Computed values

We ran r²SCAN on Zn on Al's site next to a vacancy of N in wurtzite AlN (P63mc) (charge -2) (remark: such values missed their lab check) and found that its initial-state N 1s binding-energy shift from the perfect crystal (mean over 2 atoms 2.6 Å from the defect's centre, the lower in value of 2 sorts there) is -1.45 eV, its initial-state N 1s binding-energy shift from the perfect crystal (one atom 2.6 Å from the defect's centre, the higher in value of 2 sorts there) is -1.23 eV, its initial-state N 1s binding-energy shift from the perfect crystal (one atom 3.0 Å from the defect's centre) is -1.22 eV, its initial-state N 1s binding-energy shift from the perfect crystal (mean over 2 atoms 3.1 Å from the defect's centre) is -0.78 eV, its initial-state N 1s binding-energy shift from the perfect crystal (mean over 2 atoms 3.4 Å from the defect's centre) is -1.14 eV and its initial-state N 1s binding-energy shift from the perfect crystal (mean over 2 atoms 3.5 Å from the defect's centre) is -0.75 eV.